First-principles data

Calculations on Cu self-diffusion along the coincidence interface of Cu(111) with W(110) (10:8 interface supercell, azimuthal rotation 5.3°, misfit strain of -0.3% and -2.3% taken up by W) with PBEsol (remark: the same calculation in r2SCAN missed its lab check; an idealized interface) yield a Cu vacancy migration energy along [-101] of 0.91 eV, a Cu vacancy migration energy along [1-21] of 0.79 eV, a Cu self-interstitial migration energy along [-101] of 0.59 eV and a Cu self-interstitial migration energy along [1-21] of 0.44 eV. Calculations on Cu self-diffusion along the Σ5 (310)[001] symmetric tilt grain boundary in fcc Cu with RPBE (remark: the same calculation in r2SCAN missed its lab check) yield a Cu vacancy migration energy along [001] of 0.41 eV, a Cu vacancy migration energy along [1-30] of 0.51 eV, a Cu self-interstitial migration energy along [001] of 0.27 eV and a Cu self-interstitial migration energy along [1-30] of 0.61 eV.